Computed values

SnLiAs [P6$_3$mc, no. 186] was studied in r²SCAN+D3(BJ), where its density of states within about 0.2 eV of the Fermi level equals 0.239 states/eV per atom.
Within r2SCAN meta-GGA, Au$_5$Pd$_3$Pt$_4$ [Cm, no. 8] is found to have a density of 17.99 g/cm³, a mean distance to the nearest neighbour of 2.799 Å, a lattice constant a of 9.739 Å, a lattice constant b of 5.621 Å, a lattice constant c of 7.028 Å and a β of the conventional cell of 90.21 °.
Ag$_2$WS$_4$ (silver tungsten sulfide) [I$\bar{4}$2m, no. 121] (+2% uniaxial strain along [100]) was studied in r²SCAN+rVV10, where its energy relative to the unstrained cell equals 1.928 meV/atom and its uniaxial stress, positive in tension equals 1.272 GPa.
1T-HfSe2 [P-3m1] (-3.6% biaxial strain in the (0001) plane) was studied in r²SCAN+D3(BJ) (remark: doubtful), where its lattice thermal conductivity along the c axis at 300 K equals 1.877 W/(m K).
CdZnAl4O8 [R3m] was studied in Hartree-Fock, where its theoretical band gap equals 13.35 eV.
Within TASK, InAl3SbAs3 [P3m1] is found to have a theoretical band gap of 1.47 eV.
Within r2SCAN meta-GGA, Hf$_2$Y [R$\bar{3}$m, no. 166] is found to have a volume of 25.3 Å³/atom.
L12 Ni$_3$Ge (+1.6% uniaxial strain along [111]) was studied in DFT-LDA (remark: without LO-TO splitting), where its highest zone-center phonon equals 306 cm-1.
Within r2SCAN meta-GGA, CoCu$_2$SiS$_4$ [I$\bar{4}$2m, no. 121] (remark: not the ground state) is found to have a magnetic moment of 0.38 μB/atom.
Within MS2, BaHOBr [P6$_3$mc, no. 186] (remark: doubtful: it includes the strain energy of another functional's geometry) is found to have a formation energy of -2.12 eV/atom.
ordered Sr$_{0.5}$Ca$_{0.5}$AgCuSi$_2$ [C222, no. 21] was studied in r2SCAN meta-GGA, where its density of states within about 0.4 eV of the Fermi level equals 0.306 states/eV per atom, its highest zone-centre vibration of the computed cell equals 408.6 cm⁻¹ and its energy of mixing from SrAgCuSi2 and CaAgCuSi2 in the I-4m2 structure equals 4.819 meV/atom.
Within vdW-DF3-opt1, AlHf$_4$SiC$_2$ [P$\bar{6}$m2, no. 187] (remark: doubtful: it includes the strain energy of another functional's geometry) is found to have a formation energy of -0.81 eV/atom.